* ScZrSi in P4/nmm, neutral Zr antisite on the Sc site (Zr_Sc), 24-atom cell, from the pure elements: GGA-PBEsol formation energy -0.01 eV
* SrPd2ZnGa in I-4m2, neutral Ga self-interstitial (Ga_i), 25-atom cell, from the pure elements: GGA-PBEsol formation energy 0.66 eV
* Sc6IrO12 in R-3, neutral O vacancy (V_O) (3-fold site), 38-atom cell, from the pure elements: HSE formation energy 1.88 eV
* Mg3HfPd4 in I4/mmm, neutral Pd antisite on the Mg site (Pd_Mg) (next to 4 Hf, 2 Mg and 8 Pd), 32-atom cell, from the pure elements: r²SCAN formation energy 0.65 eV
* Si8CGe7 in Cm, neutral Ge antisite on the Si site (Ge_Si) (site 2 of 6), 32-atom cell, from the pure elements: HSE (remark: doubtful: it includes the strain energy of another functional's geometry) formation energy 0.07 eV
* ScTaFe4 in F-43m, neutral Ta vacancy (V_Ta), 24-atom cell, from the pure elements: r²SCAN formation energy 3.24 eV
* Sn2GeTe4 in P-1, neutral Ge vacancy, 35-atom cell, from the pure elements: GGA-PBEsol formation energy 0.42 eV
* Pt4Cu3Al3 in P1, neutral Pt vacancy (next to 3 Al, 5 Cu and 3 Pt), 30-atom cell, from the pure elements: PET-MAD-S 1.6 (machine-learned potential) formation energy 2.05 eV
* In3Ga3Al2N8 in Pm, neutral N vacancy (V_N) (site 2 of 8), 32-atom cell, from the pure elements: r2SCAN+D3(BJ)-ATM (remark: doubtful: it includes the strain energy of another functional's geometry) formation energy 3.57 eV
* MgPd2Zn in I4/mmm, neutral Mg vacancy (V_Mg), 32-atom cell, from the pure elements: PET-OMAD-S (machine-learned potential) formation energy 2.12 eV
* InAl8 in I4/mmm, neutral Al vacancy (V_Al) (next to 11 Al and 1 In), 27-atom cell, Al-rich: GGA-PBEsol (remark: doubtful) formation energy 0.48 eV
* La4Y2O9 in Cm, neutral La vacancy (site 1 of 4), 30-atom cell, from the pure elements: SCAN+rVV10 (remark: doubtful: it includes the strain energy of another functional's geometry) formation energy 13.44 eV
* YAuSi in P-6m2, neutral Si antisite on the Au site (Si_Au), 36-atom cell, from the pure elements: GGA-PBEsol (remark: doubtful: it relaxed to a cell whose proportions differ from the given one's by over 8%) formation energy 0.62 eV
* PbBi2S4 in R-3m, neutral Pb antisite on the Bi site (Pb_Bi), 28-atom cell, from the pure elements: PET-OMat-S (machine-learned potential) (remark: doubtful: it includes the strain energy of another functional's geometry) formation energy 0.13 eV
* Ge4SeTe3 in Cm, neutral Te self-interstitial (Te_i), 24-atom cell, from the pure elements: HSE (remark: doubtful: it includes the strain energy of another functional's geometry) formation energy 2.23 eV
* Hf4Zr3C7 in R3m, neutral C vacancy (V_C) (site 5 of 7), 42-atom cell, from the pure elements: r²SCAN formation energy 1.25 eV